DFT results

DFT (r2SCAN) gives interstitial B at the coincidence interface of RhAl(110) with O-terminated α-quartz SiO2(0001) (most stable site, one solute atom per 1.25 nm², matched at 10:6 surface cells, rotated by 0°, SiO2 strained by 0.9% and -1.1%) (remark: an idealized interface, with no sites tried inside the SiO2; the partner has distorted; a lower structure may exist) a Bader charge of the B solute of 1.55 e and a Voronoi volume of the B solute of 10.4 Å³.